DFT results

Within DFT-PBEsol, tetragonal ordered Si$_{0.5}$Sn$_{0.5}$ (space group P4$_{3}$22) is found to have a cell length a of 5.996 Å, a lattice constant c of 5.937 Å, a crystallographic density D$_{x}$ of 4.568 g/cm³, an average nearest-neighbour interatomic distance of 2.512 Å and a minimum interatomic distance excluding H atoms of 2.422 Å.
Within DFT-r2SCAN, the (010) surface of InGaP2 (space group Pmc21) (13.9 Å film) is found to have a calculated energy band gap of 1.37 eV. Experiment gives bulk InGaP2 (phase not stated) a band gap of 1.86 eV (lattice-matched to GaAs; varies with ordering).
Within DFT-HSE06, a neutral S antisite on the Te site (S_Te) (site 4 of 4) in a sheet of Ga6 S1 Se1 Te4 (supercell of 60 atoms) is found to have a distance between the outermost atomic planes of 5.605 Å, an average outward relaxation of the first-neighbor shell around the defect of -0.061 Å and a maximum displacement of a host atom from its unrelaxed position of 0.150 Å.
Within MACE-MPA-0+D3(BJ) (machine-learned potential), the neutral point defect V$_{Zn}$ (site 7 of 8) in monoclinic ordered ZnS$_{0.375}$Te$_{0.625}$ (space group Pm) (32-atom cell, chemical potentials of the pure elements) is found to have a formation energy E$_{f}$ of 2.05 eV.
Within SevenNet-l3i5 (machine-learned potential), the neutral point defect O$_{i}$ in tetragonal ordered CuIn$_{1.5}$Ga$_{0.5}$ (space group P$\bar{4}$m2) (24-atom cell, chemical potentials of the pure elements) is found to have a formation energy E$_{f}$ of -1.44 eV.
antiperovskite InLa$_{3}$N was studied in LAK, where its electronic DOS in a window of about ±0.4 eV centered on the Fermi energy equals 0.478 states/eV per atom.
The point defect Ag$_{Cu}$ in hexagonal Co$_{4}$Cu (space group P$\bar{6}$m2) (dopant: Ag, 25%) was studied in DFT (LDA), where its electronic DOS in a window of about ±0.4 eV centered on the Fermi energy equals 1.096 states/eV per atom, its spin polarisation near the Fermi level equals -31.40 %, its total magnetic moment per cell equals 23.64 μ_B and its maximum local spin moment equals 1.557 μ_B.
Within rev-vdW-DF2, trigonal Mo$_{3}$S$_{3}$Se$_{5}$Ta (space group P3m1) is found to have an electronic DOS in a window of about ±0.4 eV centered on the Fermi energy of 0.241 states/eV per atom.
Ti5In2Bi (space group I4/mmm) was studied in TASK, where its electronic DOS in a window of about ±0.4 eV centered on the Fermi energy equals 0.745 states/eV per atom.
A (001)-oriented slab of MgRu$_{6}$V$_{5}$ (around 13 Å thick, {110} surface in the parent cubic setting, substitutional Os on the outermost Ru sites) was studied in DFT-HSE06, where its calculated energy band gap equals 0.00 eV.
Within DFT-HSE06, a neutral Sb vacancy in BiSbTe (space group Pnma) (24-atom cell, from the pure elements) (remark: doubtful: it includes the strain energy of another functional's geometry) is found to have a formation energy E$_{f}$ of 1.34 eV.
Within r2SCAN+D3(BJ), monoclinic CuC$_{4}$N$_{2}$H$_{4}$Cl$_{2}$ (space group C2/m) is found to have a maximum local spin moment of 0.608 μ_B.